Computed values

compound; space group; case; functional; energy of substitution [eV]
As₄Ge₃; P31c; arsenic-site sulfur (S_As) (site 2 of 4), site fraction 1/16; DFT (r2SCAN); 0.08